First-principles data

r²SCAN with HSE06 band edges predicts that the point defect Sr_i in SnSr2 in No. 62 (at the chemical potential limit most favorable to the defect) (remark: further charges may be stable) has a formation energy (charge +2, Fermi level at VBM) of 1.21 eV, a formation energy (charge +1, Fermi level at VBM) of 1.77 eV and a formation energy (charge 0, Fermi level at VBM) of 2.36 eV.
r²SCAN with HSE06 band edges gives the point defect Vac_Ta in T-O4TaY (at the chemical potential limit most favorable to the defect) a formation energy (charge -5, Fermi level at VBM) of 18.19 eV.
r²SCAN with HSE06 band edges gives the point defect H_i in BeN4Si2Zn in No. 82 (at the chemical potential limit most favorable to the defect) a formation energy (charge +1, Fermi level at VBM) of -0.75 eV and a formation energy (charge -1, Fermi level at VBM) of 6.62 eV.
r²SCAN with HSE06 band edges predicts that interstitial H in Y2Mo4O15 in P21/c (in the growth that favours it most) (remark: further charges may be stable) has a formation energy (charge +1, Fermi level at VBM) of -2.44 eV, a formation energy (charge 0, Fermi level at VBM) of 0.50 eV and a formation energy (charge -1, Fermi level at VBM) of 5.90 eV.